Computed values

When Ga3SSe2 (space group No. 156) (+1.5% biaxial strain in the (0001) plane) is calculated with PBEsol+D3(BJ), the volume per atom is 23 Å³ per atom.